Calculated properties

[rev-vdW-DF2] C_Mo in Mo(111) (site depth 5.2 Å), optimized geometry has C off its nominal site (remark: this method missed its lab check on pure metals): substitution energy (C taken from gaseous CH4 minus 2 H2, Mo returned to solid Mo) = 3.79 eV
[RPBE] Mn cluster with 5 atoms on Ru(0001), lowest-lying isomer found, unreacted with the support (remark: the same calculation in r2SCAN+rVV10 missed its lab check): binding energy per atom against isolated adatoms (positive if bound) = 0.14 eV, energy to detach one atom as an isolated adatom = 0.27 eV, binding energy per atom against free atoms (positive if bound) = 3.20 eV, energy to split into adsorbed clusters of 3 and 2 atoms = 0.34 eV
[r2SCAN+rVV10 on r2SCAN geometries] Si (Fd3̄m), brittle cleavage along a (111) sheet of Al solutes occupying Si lattice sites, Γ_Al = 1.95 nm⁻² (1 per 4 primitive 2D cells), cell charge q = 0, cleaved between atomic planes spaced by 2.36 Å (remark: not checked against measurements): change in the rigid work of separation per Al atom (from the pure crystal's) = -0.52 eV, peak traction (in rigid separation, estimated at r2SCAN's peak opening) = 21.5 GPa, relative change in the peak traction (from the pure crystal's, estimated at r2SCAN's peak opening) = -5.4 %
[PBEsol ΔSCF on r2SCAN+rVV10 geometries] amorphous InGaZnO4 with 6.9 OH per nm², Si atom (in a molecule with no bond to the surface; bonded to N and 3 C) of intact adsorbed SiMe3(NMe2), coverage 0.86 per nm² (remark: not checked against measurements; one small patch, and a learned potential made the glass; the surface is metastable, as it has a lower form): core-level Si 2p3/2 binding-energy shift (relative to Si bonded to N and 3 C in gaseous SiMe3(NMe2)) = -0.53 eV
[r2SCAN meta-GGA] TaC (Fm-3m), Ti on Ta's site (remark: not checked against measurements): solution energy (against bulk Ti and bulk Ta) = -1.09 eV
[RPBE-D3//r2SCAN+rVV10] CF2 adsorbed on dried amorphous SiO2, with strained, exposed Si and 1.4 free OH per nm², coverage 0.69 per nm², intact (remark: the same calculation in r2SCAN+rVV10 missed its lab check; one small patch, and a learned potential made the glass; the surface is metastable, as it has a lower form; at best metastable, as a reacted form is lower in r2SCAN+rVV10): adsorption energy (negative if bound) = -0.30 eV
[HSE06 hybrid DFT] monoclinic ZrO₂ (P2₁/c), interstitial Pt (remark: a lower state may be missing; spin-orbit coupling matters here, and is left out; less sure for a partly filled d or f shell; the host's gap may be too narrow; this method missed its lab check): transition level above valence band (+2/0) = 3.45 eV, transition level below conduction band (+2/0) = 1.82 eV
[PW6B95-D3(BJ)//ωB97X-D3(BJ)] gas-phase proton-transfer reaction WF₆ + N₂H₄ → W(NH₂NH)F₅ + HF (remark: the same calculation in ωB97M-V missed its lab check on transition metals' reaction enthalpies): reaction enthalpy at 298 K = 2.9 kJ/mol
[transition-state theory on PBE0-D3(BJ)] gas-phase reaction Zn(OMe)2 + HF → ZnF(OMe) + MeOH (remark: not checked against measurements; the saddle lies below the separated products; the reactants first form a complex; the barrier from the reactants' complex may be much higher): log10 of the rate per molecule in s⁻¹ under 100 Pa of the co-reactant (400 °C) = 6.8
[DFT (PBEsol)] monoclinic (P21/c) HfO2 with Gd on 12.5% of the cation sites, Ti on 6.25% of the cation sites and compensating vacancies on 3.12% of the O sites, stress-free, one quasi-random Hf26Gd4Ti2O62 cell (remark: not checked against measurements): shortest edge of the pseudocubic cell = 5.150 Å, middle edge of the pseudocubic cell = 5.208 Å, longest edge of the pseudocubic cell = 5.276 Å
[transition-state theory on optB88-vdW//r2SCAN+rVV10] a-Ta₂O₅ slab with 4.7 surface OH per nm², H2 adsorbed on a full inhibitor layer of (dimethylamino)trimethylsilane (bound by SiMe3(NMe2) + H* → SiC3H9* + C2H7N; 3.9 per nm²), supercell area of 1.27 nm² (remark: r2SCAN+rVV10 missed its lab check on layers' densities and losses; one patch of a glass that a learned potential made; the slab has a lower form): Arrhenius activation energy of molecular desorption (250 °C) = 0.01 eV, log10 of the rate constant of molecular desorption in s⁻¹ (150 °C) = 12.1, log10 of the rate constant of molecular desorption in s⁻¹ (250 °C) = 12.1, log10 of the rate constant of molecular desorption in s⁻¹ (350 °C) = 12.1, log10 of the rate constant of molecular desorption in s⁻¹ (450 °C) = 12.1
[PBEsol on r2SCAN+rVV10 geometries] free-standing (011) slab of polar orthorhombic (Pca21) HfO₂ with 8 cation layers, c-axis polarization, substitution of 2 F for one O on both sides of the slab (1 per side, cell area 37 Å²) (remark: not checked against measurements): energy of the crystal that it was cut from relative to the bulk monoclinic (P21/c) phase = 60.0 meV per cation
[rev-vdW-DF2//r2SCAN+rVV10] H₂S on hydroxyl-covered wurtzite ZnO(0001), bridging OH density 5.6 nm⁻², molecularly adsorbed at 0.92 per nm² (remark: not checked against measurements; the slab has an unscreened polarization field; at best metastable, as a reacted form is lower in r2SCAN+rVV10; a bond of the surface opens): adsorption energy (negative if bound) = -0.43 eV
[B2GP-PLYP-D3(BJ)//ωB97X-D3(BJ)] gas-phase dissociation InH2Ph → InHPh + H (remark: not checked against measurements): bond dissociation energy at 0 K = 2.96 eV
[r2SCAN+rVV10] wz-AlN with a cation-site In concentration of 33.3%, (0001) film, -2% biaxial strain, one Al₃₂In₁₆N₄₈ SQS: volume per cation site = 23.12 Å³, c/a ratio = 1.665, mean internal parameter u = 0.3736, mean in-plane stress (positive if tensile) = -8.4 GPa
[LAK on r2SCAN geometries] a-In–Ga–Zn–O with cation ratio In:Ga:Zn = 5:1:3, Ga atom (bonded to 5 O; 3.85 Å from the defect) at an O vacancy (charge +2; the missing O was bonded to 1 Ga and 2 Zn; nearest metals Zn at 2.4 Å, Ga at 2.5 Å, Zn at 2.7 Å, Zn at 3.0 Å and Zn at 3.4 Å) (remark: such values missed their lab check; a learned potential made the glass; includes a lasting rearrangement of the glass): quadrupole coupling C_Q of ⁷¹Ga = -28.8 MHz
[r2SCAN on r2SCAN+rVV10 geometries] bare, unpassivated (110) RuAl, W atom (in Cl3OW; bonded to O and 3 Cl, and to 2 Ru and Al of the surface) of reacted WOCl4 (split into Cl3OW (on Al and Ru) and Cl (on Al and Ru)), 1.00 nm⁻² coverage (remark: other products may be lower): Bader charge of W (ground state) = 1.75 e, Bader charge of W (with the core hole, counting its charge) = 1.29 e, adsorbate's gain of Bader electrons with the core hole (which overstates the charge transfer) = 1.24
[ωB97M-V//ωB97X-D3(BJ)] electron-induced loss of a singly charged bromine cation from gas-phase GeF₃Br leaving neutral GeF₃ and 2 free electrons (remark: not checked against measurements): thermochemical threshold energy at 0 K = 15.00 eV
[r2SCAN+rVV10] bare W(110) slab, H2O adsorbed on a full inhibitor layer of hexafluoroacetylacetone (enol) (bound by Hhfac → C5HO2F6* + ½ H2; 2.0 per nm²), supercell area of 1.48 nm² (remark: this method missed its lab check on layers' densities and losses): molecular adsorption energy (negative if bound) = -1.13 eV
[rev-vdW-DF2] bare Ag(111), ordered monolayer of the thiol C8H18S (R-SH → RS* + ½ H2, R = octyl), 5.56 molecules per nm², 2 per cell (remark: this kind of calculation missed its lab check; without the metal adatoms that real thiolates bind; such changes were mostly too negative): change in work function on coating = -0.95 eV
[PBEsol (partly with r2SCAN force constants) + T-matrix and Boltzmann transport] wurtzite AlN (P6₃mc), interstitial C, charge state -2, free-carrier scattering neglected, defect concentration 1 × 10²⁰ cm⁻³ (remark: the same calculation in r2SCAN missed its lab check on dopants that give free carriers; the defect's scattering is probably a little low; from a small supercell, whose images affect the defect strongly): lattice thermal conductivity at 300 K (perpendicular to c) = 129 W/(m K), lattice thermal conductivity at 300 K (along c) = 116 W/(m K)
[rev-vdW-DF2] tungsten atom replacing hafnium in a free-standing 1T-HfS₂ monolayer (remark: a lower bound, as the guest's own compounds aren't counted; not checked against measurements): formation energy when neutral (Hf-rich, with W from bcc W) = 4.23 eV, formation energy when neutral (S-rich, with W from bcc W) = -0.49 eV
[RPBE//r2SCAN+rVV10] Cu(100) surface carrying 1.0 adsorbed nitrogen atoms per nm², with no termination before adsorption, reaction 1/2 N2(g) → N(surface), cell area 1.01 nm² (remark: r2SCAN+rVV10 missed its lab check): mean reaction energy (from zero up to this coverage) = 0.99 eV
[DFT-LDA] monoclinic HfO₂, space group P21/c, doped with strontium (3.12% of cation sites) and containing 1.56% compensating oxygen vacancies, +2% biaxial strain relative to the polar phase's (111) plane, lowest-energy orientation for this phase, one Hf₃₁SrO₆₃ SQS cell (remark: not checked against measurements): energy relative to the polar Pca21 film = -9.4 meV per formula unit